Task: estimate the r²SCAN result for tetragonal HfBa2S2Se2 (I4/mmm) ((001) plane strained biaxially by +2.4%).
Answer: volume 29.9 Å³ per atom

Task: estimate the GGA-PBEsol result for rhombohedral Mg3Cd2S2Te3 (R3m) ((0001) plane strained biaxially by +1%).
Answer: lowest optical phonon at the zone centre (negative if imaginary) 22.44 cm⁻¹

Q: What does PET-OMat-S (machine-learned potential) give for orthorhombic WErO4 (Cmmm)?
A: The lowest optical phonon at the zone centre (negative if imaginary) is -37.22 cm⁻¹.

Q: What does PET-MAD-S 1.6 (machine-learned potential) give for rhombohedral Al2LiNaO4 (R-3m) ((2+2) SL)?
A: The volume is 8.6 Å³ per atom.